[r²SCAN] BaTaO3 (Pm-3m), (210)-oriented surface: surface energy σ = 1.32 J m⁻²
[r²SCAN] NaIn3S5 (Pbam), (010) surface: surface energy σ = 0.24 J m⁻²
[r²SCAN] VB3 (R-3m), (01-15)-oriented surface: surface energy σ = 2.86 J m⁻²
[r2SCAN+rVV10] chalcopyrite AgAlTe2, (101)-oriented surface: surface energy σ = 0.45 J m⁻²
[r2SCAN+rVV10] beta-SbO2 (C2/c), (100)-oriented surface (remark: may be polar): surface energy σ = 1.58 J m⁻²
[r²SCAN] PdZnAs (F-43m), (110)-oriented surface: surface energy σ = 0.85 J m⁻²
[r²SCAN] Ca3As2O6 (R-3), (10-11)-oriented surface: surface energy σ = 0.37 J m⁻²
[r²SCAN] SrHg4Cd (P-6), (10-10) surface: surface energy σ = 0.49 J m⁻²
[r²SCAN] ordered Hf0.5Zr0.5O2 (Cmmm), (110)-oriented surface: surface energy σ = 1.41 J m⁻²
[r²SCAN] TbInF4 (Cm), (310)-oriented surface: surface energy σ = 0.33 J m⁻²
[r²SCAN] CoAl(BO3)2 (P2/c), (11-2) surface, no spin: surface energy σ = 1.19 J m⁻²
[r²SCAN] Cu2HgSiSe4 (Pmn21), (110) surface: surface energy σ = 0.20 J m⁻²
[r²SCAN] Ga7BN8 (Cm), (023)-oriented surface: surface energy σ = 1.70 J m⁻²
[r2SCAN+rVV10] SbTe3 (R-3m), (01-15) surface: surface energy σ = 0.39 J m⁻²
[r²SCAN] CsTi2SbO6 (P63), (11-20) surface: surface energy σ = 0.47 J m⁻²
[r²SCAN] LiSbSe2 (Fd-3m), (210) surface: surface energy σ = 0.26 J m⁻²